Computed values

Fe3Co2PtNi6 (Pmm2), neutral Ni-on-Fe antisite (next to 2 Co and 10 Ni), 48-atom cell, from the pure elements
functional: r²SCAN+rVV10
remark: doubtful: it includes the strain energy of another functional's geometry
E_f: 0.77 eV

La2TaNbO8 (P2), P substituting for O (site 1 of 4), 12.5% P
functional: AM05
remark: doubtful
calculated largest E_g near the Fermi energy: 0.791 eV

V2Ru3Fe3 (R3m), W substituting for V (14-fold site), 1 in 8
functional: PBEsol
density of states within about 0.4 eV of the Fermi energy: 0.837 states/eV per atom
spin polarization near the Fermi level: -13.13 %
M_tot per cell: 35.59 μ_B
maximum local spin moment: 2.919 μ_B

FeNi5 (P2/m)
functional: PBEsol
mean atomic volume: 10.5 Å3/atom

Li2TlAsI6 (No. 148), (11-20)-oriented surface, film 10.8 angstroms in thickness
functional: HSE06
calculated band gap: 2.60 eV

Hg3S2Se (No. 156), (11-20)-oriented surface, film 4.2 angstroms in thickness
functional: r²SCAN+D4
surface energy: 0.25 J/m^2

CuNiP (F-43m), Co substituting for Ni, 1 in 8
functional: PBEsol
density of states within about 0.4 eV of the Fermi energy: 0.601 states/eV per atom

NiFe (No. 194), Pt at the Ni position (Pt_Ni), on 1 of 18 sublattice sites
functional: BEEF-vdW
density of states within about 0.4 eV of the Fermi energy: 1.012 states/eV per atom
spin polarization near the Fermi level: -52.90 %
maximum local spin moment: 2.556 μ_B

LiAgCl2 (P-4m2), neutral Ag interstitial, 32-atom cell
functional: HSE06
largest displacement of a host atom: 2.402 angstrom

Ge2BiSb3Te8 (No. 6)
functional: optB88-vdW
remark: doubtful: it includes the strain energy of another functional's geometry
heat of formation: -0.12 eV/atom

ScCuOS (No. 129), (101)-oriented surface, film 16.5 angstroms in thickness
functional: MACE-MPA-0+D3(BJ) (machine-learned potential)
surface energy: 1.14 J/m^2

Cd2OS (No. 156), neutral Cd-site vacancy (V_Cd) (next to 1 O), 36 atoms per supercell
functional: HISS
remark: doubtful
calculated largest E_g near the Fermi energy: 0.882 eV
calculated E_LUMO − E_HOMO: 0.882 eV
M_tot per cell: 2 μ_B

211 MAX phase Ta2AlC, Fe at the Al position (Fe_Al), on 1 of 8 sublattice sites
functional: PBEsol
remark: doubtful
M_tot per cell: 2.958 μ_B

TaNbMo4P6 (No. 187)
functional: PBEsol
density of states within about 0.4 eV of the Fermi energy: 0.432 states/eV per atom

CuCoGaO4 (No. 74), Rh at the Co position (Rh_Co), on 1 of 4 sublattice sites
functional: LDA
remark: not the ground state; doubtful: it includes the strain energy of another functional's geometry
substitution energy: 1.82 eV

RbAgO2 (No. 63)
functional: PBEsol
mean atomic volume: 21.0 Å3/atom

alpha-BaCu2S2, neutral S-site vacancy (V_S) (site 2 of 2), 40 atoms per supercell
functional: r²SCAN+D4
calculated largest E_g near the Fermi energy: 0.658 eV
calculated E_LUMO − E_HOMO: 0.658 eV
experiment: undoped BaCu2S2 (α, Pnma): band gap = 2.3 eV

MoIr2 (No. 63), (010)-oriented surface, film 14.3 angstroms in thickness
functional: r²SCAN
density of states within about 0.2 eV of the Fermi energy: 0.942 states/eV per atom

WAl, (001) film, thickness t ≈ 11 Å
functional: PBEsol
density of states within about 0.2 eV of the Fermi energy: 0.568 states/eV per atom

Hf2TiCrC4 (No. 12)
functional: PBEsol
cell parameter a: 10.23 angstrom
unit-cell edge length b: 3.137 angstrom
length of lattice vector c: 5.385 angstrom
mass density: 9.847 g/cm3
average nearest-neighbour interatomic distance: 2.161 angstrom
conventional unit cell angle β: 99.77 deg

InAl2Sb3 (No. 9)
functional: MACE-MPA-0 (machine-learned potential)
heat of formation: -0.15 eV/atom

WRh3 (No. 12), neutral W antisite on the Rh site (W_Rh) (site 2 of 3), 32 atoms per supercell
functional: r²SCAN
density of states within about 0.4 eV of the Fermi energy: 0.708 states/eV per atom

L12 NbRu3 (No. 221), Li at the Ru position (Li_Ru), on 1 of 24 sublattice sites
functional: r²SCAN
density of states within about 0.4 eV of the Fermi energy: 1.012 states/eV per atom

zinc blende magnesium selenide (No. 216)
functional: HSE06
calculated largest E_g near the Fermi energy: 3.662 eV
calculated E_LUMO − E_HOMO: 3.662 eV
experiment: band gap = 4.0 eV (zincblende)